DFT results

We ran r²SCAN on an O atom (bonded to 1 Ga and 2 Zn at 1.80 to 1.97 Å) in amorphous InGaZnO4 (cooled at 270 K/ps) (defect-free, quenched sample 3) (remark: such values missed their lab check; a learned potential made the glass) and found that its quadrupole coupling C_Q of ¹⁷O is 4.02 MHz and its field-gradient asymmetry η is 0.73.